Simulation summary

Crystal	Case	Method	Remark	Migration volume (positive if pressure raises the barrier) [Å3]	Strain derivative of the migration barrier for biaxial strain in the (001) plane (tensile positive), minimum over orientations [meV/%]	Highest slope of migration energy vs. tensile biaxial strain in the (001) plane among hop orientations [meV/%]	Lowest (signed) strain coefficient of the migration energy among orientations, under uniaxial tension along [110] [meV/%]	(∂Em/∂ε)_max over orientations, uniaxial stress along [110], tension positive [meV/%]
diamond (carbon)	Fe diffusing interstitially, path: the lowest for long-range travel, charge +1	DFT-r2SCAN	this method missed its lab check	1.5	-148	-41	-103	63